First-principles data

HSE06+D3 gives rhombohedral As$_{2}$Se$_{3}$ (No. 166) (+3.6% (0001) biaxial strain, out-of-plane dimension fixed) a mean NN distance of 2.673 Å, a distance from selenium to the closest atom in its first coordination shell of 2.638 Å and a first-shell Se bond distance (max.) of 2.816 Å.
r2SCAN predicts that orthorhombic Ta$_{2}$PtPd (No. 38) (same cell size and shape as Zr$_{2}$PtPd) has a mean NN distance of 2.774 Å and an average distance from the Ta site to its 7 nearest neighbors of 2.855 Å.
r2SCAN predicts that orthorhombic SnPbSi$_{2}$O$_{8}$ (No. 65) (same cell size and shape as SnGeSi$_{2}$O$_{8}$) has a mean NN distance of 1.775 Å and an average distance from the Pb site to its 6 nearest neighbors of 2.045 Å.
r2SCAN predicts that CaLaCu4 (Imm2) (on the lattice of CaLaAu4) has a mean NN distance of 2.786 Å and an average distance from the Cu site to its 10 nearest neighbors of 3.092 Å.
HSE06 gives RbLiSeO4 (F-43m) (on the lattice of CsLiSeO4) a mean NN distance of 1.927 Å and an average distance from the Rb site to its 16 nearest neighbors of 3.444 Å.
HSE06 predicts that monoclinic ordered Al$_{0.5}$In$_{1.5}$GeS (No. 5) (same cell size and shape as AlIn$_{3}$Si$_{2}$S$_{2}$) has a mean NN distance of 2.455 Å and an average distance from the Ge site to its 4 nearest neighbors of 2.543 Å.
r2SCAN gives orthorhombic HfPbO$_{4}$ (No. 47) (same cell size and shape as HfSnO$_{4}$) a mean NN distance of 2.056 Å and an average distance from the Pb site to its 6 nearest neighbors of 2.095 Å.
HSE06 predicts that rhombohedral KNa$_{2}$Au$_{3}$P$_{2}$ (No. 166) (strained +4.5% in shear between [1$\bar{1}$00] and [0001]) has a mean NN distance of 2.663 Å, a distance from potassium to the closest atom in its first coordination shell of 3.500 Å and a first-shell K bond distance (max.) of 3.774 Å.
r2SCAN gives α-BeO (strained +3.6% in shear between [0001] and [1$\bar{1}$00]) a mean NN distance of 1.636 Å, a distance from beryllium to the closest atom in its first coordination shell of 1.634 Å and a first-shell Be bond distance (max.) of 1.659 Å.
r2SCAN predicts that rhombohedral AgAlSe$_{2}$ (No. 166) (same cell size and shape as AgAlS$_{2}$) has a mean NN distance of 2.354 Å and an average distance from the Se site to its 4 nearest neighbors of 2.401 Å.
r2SCAN+D3(BJ) predicts that trigonal SnPtS$_{4}$ (No. 164) (uniaxial strain ∥ [1$\bar{1}$00]: +4.5%, transverse dimensions constant) has a mean NN distance of 2.483 Å, a distance from platinum to the closest atom in its first coordination shell of 2.410 Å and a first-shell Pt bond distance (max.) of 2.444 Å.
r2SCAN predicts that tetragonal Rb$_{2}$SeO$_{2}$F$_{4}$ (No. 87) (same cell size and shape as Rb$_{2}$TeO$_{2}$F$_{4}$) has a mean NN distance of 2.051 Å and an average distance from the Se site to its 6 nearest neighbors of 1.780 Å.
r2SCAN gives trigonal SrSnSeO$_{6}$ (No. 149) (same cell size and shape as SrSnTeO$_{6}$) a mean NN distance of 1.953 Å and an average distance from the Se site to its 6 nearest neighbors of 1.838 Å.
HSE06 predicts that spinel CdIn2O4 (Fd-3m) (+1% uniaxial strain along [001], other dimensions held) has a mean NN distance of 2.189 Å, a distance from cadmium to the closest atom in its first coordination shell of 2.211 Å and a first-shell Cd bond distance (max.) of 2.211 Å.
r2SCAN gives rutile SnO2 (P42/mnm) (+3.6% biaxial strain in the (110) plane, other dimensions held) a mean NN distance of 2.102 Å, a distance from oxygen to the closest atom in its first coordination shell of 2.076 Å and a first-shell O bond distance (max.) of 2.147 Å.
PBEsol predicts that InAlBi2 (Pmmn) (on the lattice of InAlSb2) has a mean NN distance of 2.929 Å and an average distance from the Bi site to its 8 nearest neighbors of 3.079 Å.
r2SCAN gives tetragonal ordered In$_{0.25}$Al$_{0.75}$P$_{0.5}$As$_{0.5}$ (No. 115) (uniaxial strain ∥ [110]: +2%, transverse dimensions constant) a mean NN distance of 2.452 Å, a distance from aluminum to the closest atom in its first coordination shell of 2.417 Å and a first-shell Al bond distance (max.) of 2.459 Å.
r2SCAN predicts that rhombohedral ordered Ga$_{0.25}$Al$_{0.75}$Sb$_{0.25}$As$_{0.75}$ (No. 160) (uniaxial strain ∥ [1$\bar{1}$00]: -3.6%, transverse dimensions constant) has a mean NN distance of 2.449 Å, a distance from arsenic to the closest atom in its first coordination shell of 2.431 Å and a first-shell As bond distance (max.) of 2.465 Å.
PBEsol predicts that hexagonal InScO$_{3}$ (No. 194) (same cell size and shape as InGaO$_{3}$) has a mean NN distance of 2.013 Å and an average distance from the Sc site to its 5 nearest neighbors of 1.966 Å.
r2SCAN predicts that monoclinic Ag$_{3}$CuIn$_{2}$ (No. 6) (strained +1.5% in shear between [001] and [010]) has a mean NN distance of 2.846 Å, a distance from silver to the closest atom in its first coordination shell of 2.828 Å and a first-shell Ag bond distance (max.) of 3.112 Å.
r2SCAN predicts that SrAu2 (Fd-3m) (on the lattice of SrPd2) has a mean NN distance of 2.938 Å and an average distance from the Au site to its 6 nearest neighbors of 2.778 Å.
r2SCAN gives orthorhombic NbRuIrMo (No. 47) (same cell size and shape as NbRuIrCo) a mean NN distance of 2.671 Å and an average distance from the Mo site to its 12 nearest neighbors of 2.689 Å.
PBEsol predicts that orthorhombic LaY$_{2}$Cd (No. 25) (same cell size and shape as LaY$_{2}$In) has a mean NN distance of 3.254 Å and an average distance from the Cd site to its 12 nearest neighbors of 3.429 Å.
PBEsol gives RbAuS (Cmcm) (on the lattice of KAuS) a mean NN distance of 2.602 Å and an average distance from the Rb site to its 13 nearest neighbors of 3.506 Å.
HSE06 predicts that orthorhombic Li$_{2}$MgBr$_{4}$ (No. 65) (strained +0.75% in shear between [100] and [001]) has a mean NN distance of 2.688 Å, a distance from lithium to the closest atom in its first coordination shell of 2.741 Å and a first-shell Li bond distance (max.) of 2.765 Å.
r2SCAN predicts that tetragonal ordered Mg$_{0.5}$Zn$_{0.5}$PbAs$_{2}$ (No. 82) (same cell size and shape as MgZnSn$_{2}$As$_{4}$) has a mean NN distance of 2.506 Å and an average distance from the Pb site to its 4 nearest neighbors of 2.677 Å.
r2SCAN+D3(BJ) gives LaSc2F3At6 (Cm) (on the lattice of LaY2F3At6) a mean NN distance of 2.741 Å and an average distance from the Sc site to its 3 nearest neighbors of 2.373 Å.
PBEsol gives CaNiGa6 (P4/mmm) (on the lattice of CaAuGa6) a mean NN distance of 2.636 Å and an average distance from the Ni site to its 8 nearest neighbors of 2.559 Å.
r2SCAN+rVV10 predicts that rhombohedral VTe$_{2}$ (No. 160) (same cell size and shape as TaTe$_{2}$) has a mean NN distance of 2.730 Å and an average distance from the V site to its 6 nearest neighbors of 2.730 Å.
r2SCAN predicts that CaP (C2/m) (on the lattice of BaP) has a mean NN distance of 2.633 Å and an average distance from the Ca site to its 8 nearest neighbors of 3.377 Å.
PBEsol predicts that rhombohedral HgSbP (No. 160) (remark: doubtful) has a mean NN distance of 2.771 Å and a lattice parameter c of 18.33 Å.
r2SCAN gives monoclinic Zr$_{8}$AgAuIn$_{2}$ (No. 12) (+3% (001) biaxial strain, out-of-plane dimension fixed) a mean NN distance of 3.162 Å, a distance from zirconium to the closest atom in its first coordination shell of 3.157 Å and a first-shell Zr bond distance (max.) of 3.231 Å.